First-principles data

ordered In0.8Ga0.2As (space group I-4m2, #119), (100)-oriented surface, d_slab = 4.2 Å by DFT-HSE06 -> mean nearest-neighbour distance 2.540 angstrom, extent of the slab's atomic coordinates along the surface normal 2.789 angstrom, shortest interatomic distance 2.401 angstrom
TiAuZn2 (space group F-43m), (110) surface, 8.8 Å film by rev-vdW-DF2 -> vacuum work function 4.77 eV